Calculated properties

| formula | space group | theory | states at Fermi level with spin-orbit coupling [per eV per atom] | cohesive energy with spin-orbit coupling [eV/atom] |
|---|---|---|---|---|
| TiPtP | Pnma | r²SCAN | 0.23 | 5.37 |